wurtzite Al0.67Sc0.33N(0001) film sandwiched between two Mo(110) electrodes under short-circuit boundary conditions, 8 cation planes thick, ordered alloy with zigzag chains of the rarer cation, bcc Mo strained to fit the film, abrupt single-domain model, with 2/3 N added for each outermost cation at its top interface, polarized toward the top interface, at the interface that the polarization points toward
functional: r²SCAN+rVV10
remark: not checked against measurements
Al(film)–Mo(electrode) contacts per unit interface area: 3.6 per nm²
closest Al(film)···Mo(electrode) contact: 3.20 angstrom
average contact length d_avg from aluminum in the film to molybdenum in the electrode: 3.26 angstrom

short-circuited MoN/wz-AlN/MoN heterostructure (Mo-terminated electrodes, all layers (0001)-oriented), 8 cation planes thick, NiAs-type MoN strained to fit the film, abrupt single-domain model, at the interface that the polarization points toward
functional: r²SCAN+rVV10
remark: not checked against measurements
Al(film)–Mo(electrode) contacts per unit interface area: 22.3 per nm²
closest Al(film)···Mo(electrode) contact: 2.77 angstrom
average contact length d_avg from aluminum in the film to molybdenum in the electrode: 2.96 angstrom